{"compound": "substitutional Ti on the Al site at the Σ7(321)[-111] symmetric tilt grain boundary in CsCl-type RuAl", "system": "solute coverage 1.0 atoms/nm²", "method": "DFT-PBEsol", "remark": "not checked against measurements; the solute's site lies off the boundary plane", "segregation energy from the same sort of site in bulk RuAl (negative if bound) (most stable site) [eV]": 0.05}